Computed values

F4 Ni1 Sr1 [No. 14] by r2SCAN+U → calculated E_g^dir 5.21 eV
Ag1 Br5 K1 Pu1 [No. 15] by hybrid DFT (HSE06) → calculated E_g^dir 3.19 eV